Calculated properties

According to PBEsol ΔSCF on r2SCAN+rVV10 geometries, a surface In atom (bonded to 5 O, and to O of the adsorbate; 1.4 Å below the adsorbate-free surface's top heavy atom; one of 2 alike) beside reacted hexafluoroacetylacetone (enol) (split into C5HF6O2 (on In) and H (on O)) on hydroxylated bixbyite In2O3(111), with 3.4 bridging OH per nm² (coverage 0.56 per nm²) (remark: its lab check passed, but had no case like this; other products may be lower) has a core-level In 3d5/2 binding-energy shift (relative to the substrate's own line) of 0.29 eV.